Calculated properties

## O1 Zn1 [P3m1, No. 156]
GLLB-SC results
theoretical minimum direct band gap: 2.219 eV
measured: O1 Zn1 (wurtzite, P63mc): band gap = 3.37 eV

## MgMoN2 [P63/mmc], +4.5% biaxial strain in the (10-10) plane, other dimensions held
HSE06 hybrid DFT results
theoretical minimum direct band gap: 2.281 eV
E$_{strained}$ − E$_{unstrained}$: 71.89 meV/atom
mean biaxial stress (tension positive): 24.20 GPa

## In2AlN3 [I-4m2]
GW (G0W0 from r2SCAN) results
theoretical minimum direct band gap: 1.417 eV

## Cd3ZnS3Te [Pm]
HSE06 hybrid DFT results
theoretical minimum direct band gap: 1.691 eV